DFT results

Task: estimate the a learned potential, harmonic, on a structure that the potential relaxed and DFT didn't result for Hf3Sn (I4/mmm).
Answer: lowest optical phonon at Γ (negative if imaginary) by a learned potential 104 cm⁻¹, highest phonon at Γ without the LO shift by a learned potential 167 cm⁻¹, lowest phonon among the waves that double the cell (negative if imaginary) by a learned potential 65 cm⁻¹, most imaginary phonon (negative, or 0 if there is none) by a learned potential 0 cm⁻¹, top of the phonon spectrum by a learned potential 170 cm⁻¹ and mean phonon frequency by a learned potential 114 cm⁻¹

Q: What does a learned potential, harmonic, on a structure that the potential relaxed and DFT didn't give for HfBa2O4 (No. 139)?
A: The lowest optical phonon at Γ (negative if imaginary) by a learned potential is 91 cm⁻¹, the highest phonon at Γ without the LO shift by a learned potential is 558 cm⁻¹, the lowest phonon among the waves that double the cell (negative if imaginary) by a learned potential is 48 cm⁻¹, the most imaginary phonon (negative, or 0 if there is none) by a learned potential is 0 cm⁻¹, the top of the phonon spectrum by a learned potential is 813 cm⁻¹ and the mean phonon frequency by a learned potential is 259 cm⁻¹.

Q: What does a learned potential, harmonic, on a structure that the potential relaxed and DFT didn't give for zirconium thallium carbide (No. 194)?
A: The lowest optical phonon at Γ (negative if imaginary) by a learned potential is 50 cm⁻¹, the highest phonon at Γ without the LO shift by a learned potential is 593 cm⁻¹, the lowest phonon among the waves that double the cell (negative if imaginary) by a learned potential is 31 cm⁻¹, the most imaginary phonon (negative, or 0 if there is none) by a learned potential is 0 cm⁻¹, the top of the phonon spectrum by a learned potential is 600 cm⁻¹ and the mean phonon frequency by a learned potential is 258 cm⁻¹.

Task: estimate the a learned potential, harmonic, on a structure that the potential relaxed and DFT didn't result for BaSrNiWO6 (F-43m).
Answer: lowest optical phonon at Γ (negative if imaginary) by a learned potential 21 cm⁻¹, highest phonon at Γ without the LO shift by a learned potential 853 cm⁻¹, lowest phonon among the waves that double the cell (negative if imaginary) by a learned potential 76 cm⁻¹, most imaginary phonon (negative, or 0 if there is none) by a learned potential 0 cm⁻¹, top of the phonon spectrum by a learned potential 853 cm⁻¹ and mean phonon frequency by a learned potential 319 cm⁻¹